{"formula": "KScHfTiO6", "sg": "F-43m, #216", "xc": "PBEsol", "lowest ω_opt(Γ) (< 0 if imaginary) [1/cm]": -335.0}